Calculated properties

crystal	symmetry	system	theory	remark	result
Hf<sub>2</sub>Ni<sub>3</sub>CuAl<sub>2</sub>	P3m1, No. 156	at 3 GPa	DFT (r2SCAN)	-	density of states within about 0.2 eV of the Fermi level 0.366 states/eV per atom
GdCoPbSi<sub>2</sub>	Aem2, No. 39	at 7.5 GPa	hybrid DFT (HSE06)	-	density of states within about 0.2 eV of the Fermi level 0.278 states/eV per atom; spin polarisation near the Fermi level 2.65 %; largest spin moment on one atom 7.078 μB
WCuAl	Imma, No. 74	-	DFT (PBEsol)	doubtful: two programs disagree under PBEsol	density of states within about 0.2 eV of the Fermi level 0.335 states/eV per atom
Co<sub>2</sub>NiPd	P4/nmm, No. 129	on the lattice of Co2PtPd	MS1	-	density of states within about 0.2 eV of the Fermi level 0.743 states/eV per atom; spin polarisation near the Fermi level -54.65 %; largest spin moment on one atom 2.101 μB
C40 tantalum disilicide	-	-1% uniaxial strain along [11-20]	mTASK	-	density of states within about 0.2 eV of the Fermi level 0.308 states/eV per atom
Ca5Au4Cd	P4/mmm	-	DFT (PBEsol)	doubtful	density of states within about 0.2 eV of the Fermi level 0.642 states/eV per atom
TiTaCo2Al4	Pmm2	-	DFT (r2SCAN)	-	density of states within about 0.2 eV of the Fermi level 0.338 states/eV per atom
Rh<sub>7</sub>Sn<sub>3</sub>	C2/m, No. 12	-	AM05	-	density of states within about 0.2 eV of the Fermi level 0.677 states/eV per atom
shandite-type Ni<sub>3</sub>In<sub>2</sub>Se<sub>2</sub>	-	+2% biaxial strain in the (0001) plane	DFT (PBEsol)	-	density of states within about 0.2 eV of the Fermi level 0.558 states/eV per atom; energy relative to the unstrained cell 5.810 meV/atom; mean in-plane stress, positive in tension 2.747 GPa
A15 V<sub>3</sub>Au	-	-	hybrid DFT (HSE06)	-	density of states within about 0.2 eV of the Fermi level 0.589 states/eV per atom
Pt2Si	P-62m	+1.12% shear strain between [0001] and [1-100]	SCAN+rVV10	-	density of states within about 0.2 eV of the Fermi level 0.199 states/eV per atom
MnPtAl	P6<sub>3</sub>/mmc, No. 194	-	DFT (r2SCAN)	-	density of states within about 0.2 eV of the Fermi level 0.318 states/eV per atom; spin polarisation near the Fermi level -3.49 %; shear modulus (Hill average) 57.45 GPa; Young's modulus (Hill average) 153.4 GPa; elastic constant C11 287.1 GPa; elastic constant C12 141.3 GPa
SnTi<sub>3</sub>C<sub>2</sub>Se<sub>2</sub>	P3m1, No. 156	at 2 GPa	DFT (r2SCAN)	-	density of states within about 0.2 eV of the Fermi level 0.371 states/eV per atom
Ca<sub>3</sub>CuN<sub>2</sub>O	P4/mmm, No. 123	+2% uniaxial strain along [001]	DFT-LDA	-	density of states within about 0.2 eV of the Fermi level 0.494 states/eV per atom; energy relative to the unstrained cell 4.130 meV/atom; uniaxial stress, positive in tension 4.456 GPa
SrRuAl<sub>2</sub>	Cmcm, No. 63	-	DFT (r2SCAN)	-	density of states within about 0.2 eV of the Fermi level 0.696 states/eV per atom
Ta<sub>4</sub>C<sub>3</sub>	R-3m, No. 166	on the lattice of Hf4C3	DFT (r2SCAN)	-	density of states within about 0.2 eV of the Fermi level 0.273 states/eV per atom; shear modulus (Hill average) 119.1 GPa; Young's modulus (Hill average) 277.4 GPa; elastic constant C11 342.4 GPa; elastic constant C12 65.20 GPa; elastic constant C13 43.54 GPa
ZrPtAl	P-62m, No. 189	-3% uniaxial strain along [1-100], other dimensions held	HSE12s+SOC	doubtful: the average over energy may be far from the value at the Fermi level itself, and can even change the other way	density of states within about 0.2 eV of the Fermi level 0.517 states/eV per atom
Y<sub>2</sub>CoPdC	P4/mmm, No. 123	+1% biaxial strain in the (001) plane	hybrid DFT (HSE06)	-	density of states within about 0.2 eV of the Fermi level 0.332 states/eV per atom
NbMo<sub>7</sub>	P4/mmm, No. 123	-	revTPSS	-	density of states within about 0.2 eV of the Fermi level 0.539 states/eV per atom
Au<sub>3</sub>Ge	P6<sub>3</sub>/mmc, No. 194	-	DFT (PBEsol)	-	density of states within about 0.2 eV of the Fermi level 0.315 states/eV per atom
BaVMnP<sub>2</sub>	I-4m2, No. 119	-1.5% biaxial strain in the (001) plane	hybrid DFT (HSE06)	doubtful	density of states within about 0.2 eV of the Fermi level 0.167 states/eV per atom; spin polarisation near the Fermi level -92.79 %; largest spin moment on one atom 3.733 μB
TaPd	P4/nmm, No. 129	+2% uniaxial strain along [100], other dimensions held	DFT-LDA	-	density of states within about 0.2 eV of the Fermi level 0.584 states/eV per atom; mean Fermi velocity 4.345 10⁵ m/s; energy relative to the unstrained cell 6.074 meV/atom; uniaxial stress, positive in tension 5.831 GPa
Ti<sub>4</sub>FeRh	P4/mmm, No. 123	-1.5% uniaxial strain along [110], other dimensions held	DFT (r2SCAN)	-	density of states within about 0.2 eV of the Fermi level 0.735 states/eV per atom; energy relative to the unstrained cell 3.489 meV/atom; uniaxial stress, positive in tension -4.133 GPa
IrRh<sub>6</sub>In	P4/mmm, No. 123	+3% uniaxial strain along [001], other dimensions held	r²SCAN+SOC	-	density of states within about 0.2 eV of the Fermi level 0.907 states/eV per atom; energy relative to the unstrained cell 13.86 meV/atom; uniaxial stress, positive in tension 9.726 GPa